Computed values

- InGaZnO4 quenched into the amorphous state at 270 K ps⁻¹, Ga atom (bonded to 4 O; 2.63 Å from the defect) at interstitial H (charge +1; as a hydroxyl; nearest metals Zn at 2.4 Å, Zn at 2.5 Å, Ga at 2.6 Å, In at 2.8 Å and Zn at 2.8 Å): HSE06 on r²SCAN geometries (remark: such values missed their lab check; a learned potential made the glass; includes a lasting rearrangement of the glass) nuclear quadrupole coupling constant C_Q of ⁷¹Ga -13.6 MHz